{"compound": "substrate-free HfO2 film 6 cation layers thick, cut parallel to the (001) plane of the monoclinic P21/c crystal", "system": "2×1 lateral cell (53 Å²), no adsorbates, 1 substitutional Zr at Hf sites, dopants in cation layer 1 from the surface", "method": "PBEsol on r²SCAN+rVV10 geometries", "remark": "the same calculation in r2SCAN+rVV10 missed its lab check", "segregation energy from the film's middle (negative if favorable) [eV per Zr]": -0.153}